Computed values

According to RPBE, Mg diffusion along the Σ7 (321)[-111] symmetric tilt grain boundary in fcc Rh (remark: the same calculation in r2SCAN missed its lab check) has a relative energy of substitutional Mg, referenced to the most stable Mg state there of 0.00 eV, an energy of substitutional Mg paired with an Rh-site vacancy, relative to the lowest-energy Mg state there of 0.45 eV and an energy of the Mg interstitial/interstitialcy relative to the lowest-energy Mg configuration there of 1.35 eV.